With PBEsol on r2SCAN geometries, we obtain for the recoil ejection of Cl from the surface of initially clean Ru(0001) surface with Cl at a coverage of 7.9 × 10¹⁴ cm⁻² (momentum imparted along the outward normal to the topmost atom, Cl, held to the surface by 3 Cl-Ru bonds, 0.76 nm² surface cell at 0 K) (remark: the same calculation in r2SCAN missed its lab check on differences between elements' cohesive energies) a frozen-atom removal energy (to take neutral Cl far away with every atom frozen) of 3.56 eV.

Calculations on a Ga atom (bonded to 4 O; 3.25 Å from the defect) at an O vacancy holding one H (charge -1; as H on metal; the missing O was bonded to 2 In and 1 Ga; nearest metals Ga at 1.7 Å, In at 1.9 Å, Ga at 3.3 Å, Zn at 3.6 Å and In at 3.7 Å) in amorphous InGaZnO4 of low density (4.75 g/cm³) with LAK on r2SCAN geometries (remark: such values missed their lab check; a learned potential made the glass; it may ionize in a larger cell; metals trap two of the electrons, and in HSE06 such forms are almost never as stable as charge +1; the sign means little, as η is near 1) yield a quadrupole coupling C_Q of ⁷¹Ga of 12.3 MHz.

Calculations on single Ru atom on S-deficient freestanding monolayer 1H-WS2, two neighbouring S atoms removed from the top surface with RPBE on r2SCAN+rVV10 geometries (remark: the same calculation in r2SCAN+rVV10 missed its lab check) yield a binding energy (at its deepest site, against the free atom, positive if bound) of 4.25 eV, an energy relative to the free atom (at the transition state for passing through) of -0.56 eV, an energy relative to an adatom on the pristine sheet (at its deepest site) of -2.32 eV and an energy relative to an adatom on the pristine sheet (at the transition state for passing through) of 1.37 eV.

With r2SCAN+rVV10, we obtain for a surface O atom (bonded to Si, and to Al of the adsorbate; 2.2 Å below the adsorbate-free surface's top heavy atom) beside reacted AlMe3 (split into C2H6Al (on O) and CH3 (on Si)) on a-SiO2 with OH coverage of 4.1 nm⁻² (surface coverage 0.69 nm⁻²) (remark: one small patch, and a learned potential made the glass; the surface is metastable, as it has a lower form; other products may be lower) a bond length O-Si of 1.58 Å and a bond length O-Al (to the adsorbate) of 1.75 Å.

Calculations on the Co interstitial (Co_i) in 4H-SiC (total magnetic moment 2 μB for q = +1 and 1 μB for q = 0, metastable configuration at q = 0) with r²SCAN (remark: one charge is never the lowest (negative U); this method missed its lab check) yield a transition level above valence band (+1/0) of 1.70 eV and a transition level below conduction band (+1/0) of 0.91 eV.

Calculations on the gas-phase reaction BrF5⁻ → BrF4⁻ + F with ωB97M-V//ωB97X-D3(BJ) (remark: not checked against measurements) yield a dissociation energy at 0 K of 0.82 eV.

Calculations on *SiF2I2 → *SiFI2 + *F on t-WSi2(112) (tetragonal phase, Si-terminated) with rev-vdW-DF2 (remark: a lower path, on which other bonds change too, may exist) yield a Si-F distance in the transition state (breaking bond) of 1.86 Å, a magnitude of the transition state's imaginary frequency (rigid slab) of 129 cm-1, a net Bader charge on the adsorbate in the transition state of -0.63 e and a zero-point correction to the forward barrier of -0.05 eV.

With CCSD(T)//ωB97X-D3(BJ), we obtain for the gas-phase dissociative electron attachment e⁻ + TeH(NEtMe) → Te(NEtMe)⁻ + H (remark: not checked against measurements) a thermochemical threshold energy at 0 K of 0.83 eV.

With r2SCAN with semicore states, we obtain for an O atom (bonded to 1 Ga and 3 Zn at 1.86 to 2.11 Å) in amorphous Ga-Zn oxide (Ga:Zn = 1:1) (defect-free, quenched sample 2) (remark: such values missed their lab check; a learned potential made the glass) a quadrupole coupling C_Q of ¹⁷O of 2.90 MHz.

With HSE06, we obtain for interstitial-type O defect near the boundary of non-crystalline Al2O3 on non-crystalline InGaZnO4 (0.8 Å into the amorphous InGaZnO4 from interface 1, bonded to 1 O at charge +2, bonded to 1 Al + 1 Ga + 1 Zn at charge -2) (remark: one site in one model; a metastable level; the glass itself may hold the carrier; includes a wider rearrangement of the stack; the defect moves or rebonds away from this site; not converged with the cell's size; this method missed its lab check; includes rebonding) a vertical level above valence band of amorphous InGaZnO4 (charge -1 to -2) of 2.08 eV, a relaxation energy after the vertical transition (charge -1 to -2) of 1.37 eV and a mass-weighted displacement ΔQ between the charge states (-1/-2) of 5.2 amu^½ Å.

Calculations on the gas-phase ion-pair dissociation e⁻ + Al(SiH3)Cl → Al(SiH3)⁺ + Cl⁻ + e⁻ with ωB97M-V//ωB97X-D3(BJ) (remark: not checked against measurements) yield a thermochemical threshold energy at 0 K of 7.46 eV.

With r2SCAN+rVV10, we obtain for a vacuum-separated Hf0.5Zr0.5O2 (110) slab containing 6 cation planes and constructed from the tetragonal structure (space group P42/nmc) (indexed using lattice parameters 3.6, 3.6 and 5.2 Å, Hf planes alternating with Zr planes, 1 additional peroxidic O per 26 Å² on each of the two surfaces) (remark: not checked against measurements; it may have no barrier to the lower form; only metastable) a mean bond length in cation layer 1 (counted from the face with the higher vacuum level) of 2.121 Å, a mean bond length in cation layer 2 (counted from the face with the higher vacuum level) of 2.149 Å, a mean bond length in cation layer 3 (counted from the face with the higher vacuum level) of 2.150 Å, a mean bond length in cation layer 4 (counted from the face with the higher vacuum level) of 2.144 Å, a mean bond length in cation layer 5 (counted from the face with the higher vacuum level) of 2.145 Å and a mean bond length in cation layer 6 (counted from the face with the higher vacuum level) of 2.121 Å.

With HSE06 on r2SCAN geometries, we obtain for a Ga atom (bonded to 4 O at 1.83 to 1.88 Å) (the higher in coupling of 2 such) in non-crystalline In–Ga–Zn oxide with [In]:[Ga]:[Zn] = 1:2:1 (undefected host, quenched structure no. 4) (remark: such values missed their lab check; a learned potential made the glass) a quadrupole coupling C_Q of ⁷¹Ga of 15.1 MHz.

Calculations on a-SiO2/a-InGaZnO4 interface with a nearby oxygen vacancy (5.5 Å into the amorphous SiO2 from interface 1, total charge +1, reaction: among the atoms of Si-H-Si, a step that breaks O-Si and Si-H and forms In-O, O-H and Si-Si) with HSE06 (remark: one path at one site in one model; not checked against measurements) yield a reaction energy (final less initial state) of 1.48 eV.

With transition-state theory on rev-vdW-DF2//r2SCAN+rVV10, we obtain for tricarbonyl(trimethylenemethane)ruthenium adsorbed on a full inhibitor layer of ethanol (bound by EtOH + OH* → C2H5O* + H2O; 5.4 per nm²), less one molecule per cell, on amorphous Al2O3 with 7.2×10¹⁴ OH/cm² (1.11 nm² surface unit cell) (remark: not checked against measurements; one patch of a glass that a learned potential made; the slab has a lower form; with estimated vibrations) a Arrhenius activation energy of molecular desorption (250 °C) of 0.68 eV, a log10 of the rate constant of molecular desorption in s⁻¹ (150 °C) of 10.6 and a log10 of the rate constant of molecular desorption in s⁻¹ (250 °C) of 12.2.

With r²SCAN, we obtain for the Sc adatom on Al-terminated L12 Al3Sc(210) (non-reconstructed surface, lowest-γ termination) (remark: not checked against measurements; a lower path may exist; uses lower magnetic states in which it wasn't relaxed; this ideal face wouldn't be stable in equilibrium) a Vineyard attempt frequency (across [001]) of 30 THz and a magnitude of the saddle's imaginary frequency (across [001]) of 1.8 THz.

With rev-vdW-DF2 on r2SCAN+rVV10 geometries, we obtain for single ruthenium atom on free-standing graphene with a divacancy whose 4 rim carbons each carry one H (remark: the same calculation in r2SCAN+rVV10 missed its lab check; a lower state that displaces an atom of the sheet isn't counted) a binding energy (at its deepest site, against the free atom, positive if bound) of 3.91 eV and an energy relative to an adatom on the pristine sheet (at its deepest site) of -2.08 eV.

Calculations on the band of the bend of GeH bonded to Ge and two Si (2 modes per cell) at the reacting site before the step Cl* + H* → HCl(g) (at the two atoms of one dimer (Ge-Cl and Ge-H)) on otherwise clean Si(001)-2×1 (2.4 nm² cell) with PBEsol yield a harmonic wavenumber (intensity-weighted mean) of 539 cm-1.

With PBE0-D3(BJ)/SMD//B3LYP-D4, we obtain for the aqueous cleavage of the Si-H bond of SiH(SiH3)2-H (a cluster model of silicon) by OH⁻ (1 further explicit water, etchant at 1 mol/L, associative path) (remark: this method missed its lab check; with so few waters the separated reactants lie too high, so the etchant seems too reactive) a Gibbs energy barrier at 25 °C (largest rise from the reactants or any minimum reached first) of 41.3 kJ/mol and a log10 of the Eyring rate per bond in s⁻¹ (25 °C, 1 mol/L of etchant) of 5.6.

Calculations on F at the asymmetric 60° grain boundary (-9 3 4)/(-5 -1 20) in C11b MoSi2 (lowest-energy configuration found, 3.32 solute atoms/nm²) with LAK + Landauer transport (remark: the same calculation in r2SCAN missed its lab check on pure metals' clean boundaries; the solute changed the boundary's structure; a lower structure may exist; sensitive to the cell, as the crystal has few channels; may not be converged) yield a specific resistance added to the clean boundary's of 45.0 fΩ m², a specific resistance of 71.2 fΩ m², a mean electron reflection probability (incident from the (-9 3 4) grain) of 88.2 %, a mean electron reflection probability (incident from the (-5 -1 20) grain) of 89.7 % and a Landauer conductance per area of 0.01249 ×10¹⁵ S/m².

Calculations on Si–N bond cleavage in the silicon nitride cluster model Si(NHSiH3)2F-NHSiH3 by F⁻ with NH4⁺ in aqueous solution (microsolvated by 3 additional H2O, c(preassociated etchant) = 1 mol/L, associative path) with ωB97M-V/C-PCM//B3LYP-D4 (remark: this method missed its lab check; ωB97M-V's Si-N barriers are far below those from measured etch rates) yield a Gibbs energy barrier at 25 °C (largest rise from the reactants or any minimum reached first) of 48.7 kJ/mol and a log10 of the Eyring rate per bond in s⁻¹ (25 °C, 1 mol/L of preassociated etchant) of 4.3.

Calculations on tetrakis(dimethylamido)zirconium adsorbed on a full inhibitor layer of bis(dimethylamino)dimethylsilane (bound by SiMe2(NMe2)2 → SiC4H12N* + C2H6N*; 1.3 per nm²), less one molecule per cell, on bare tungsten(110) (1.48 nm² surface unit cell) with rev-vdW-DF2//r2SCAN+rVV10 (remark: not checked against measurements; its electronic state is in doubt) yield a molecular adsorption energy (negative if bound) of -2.06 eV.

Calculations on polar orthorhombic (Pca21) ZrO2 with Ca on 3.12% of the cation sites and compensating vacancies on 1.56% of the O sites ((111) film at 0% biaxial strain, one quasi-random Zr31CaO63 cell) with PBEsol (remark: not checked against measurements) yield a calculated band gap (counting any defect levels) of 3.49 eV.

With transition-state theory on PBE0-D3(BJ), we obtain for the gas-phase reaction AsH2(NMe2) → AsH + HNMe2 (remark: not checked against measurements; the products need a change of spin) a log10 of the high-pressure rate constant in s⁻¹ (200 °C) of -5.6, a log10 of the high-pressure rate constant in s⁻¹ (300 °C) of -2.3 and a log10 of the high-pressure rate constant in s⁻¹ (400 °C) of 0.0.